Simulation summary

GdZnGe (P63/mmc) was studied in DFT-r2SCAN, where its elastic shear modulus equals 60 GPa and its Young modulus equals 145 GPa. TiNiAl (Cmcm) was studied in DFT-r2SCAN, where its elastic shear modulus equals 86 GPa and its Young modulus equals 216 GPa. Within DFT-r2SCAN, BaZn2SnSb (P4/nmm) is found to have an elastic shear modulus of 18 GPa and a Young modulus of 48 GPa. Within DFT-r2SCAN, ScNiC2 (P4/nmm) is found to have an elastic shear modulus of 100 GPa and a Young modulus of 257 GPa. Nb3Co2Ni4Ga3 (P-3m1) (spin-restricted) was studied in DFT-PBE, where its elastic shear modulus equals 38 GPa and its Young modulus equals 106 GPa. Within r2SCAN+rVV10, K2S2O5 (P21/m) is found to have an elastic shear modulus of 13 GPa and a Young modulus of 34 GPa. Within DFT-r2SCAN, Lu2CuPS2 (C2/m) is found to have an elastic shear modulus of 50 GPa and a Young modulus of 123 GPa. ScNiAs (F-43m) was studied in DFT-r2SCAN, where its elastic shear modulus equals 76 GPa and its Young modulus equals 189 GPa. rubidium calcium trifluoride (Pm-3m) was studied in DFT-PBE, where its elastic shear modulus equals 26 GPa and its Young modulus equals 66 GPa. Experiment gives it a shear modulus of 27.28 GPa (cubic perovskite, 298 K, Hill average of measured single-crystal elastic constants, ultrasonic pulse). Lu2Zr2BS3 (P-3m1) was studied in DFT-PBE, where its elastic shear modulus equals 78.8 GPa and its Young modulus equals 193 GPa. Within DFT-PBE, HfCoGa (Pnma) is found to have an elastic shear modulus of 41.1 GPa and a Young modulus of 113 GPa. Within DFT-r2SCAN, Y2CoGa8 (P4/mmm) is found to have an elastic shear modulus of 51.8 GPa and a Young modulus of 129 GPa.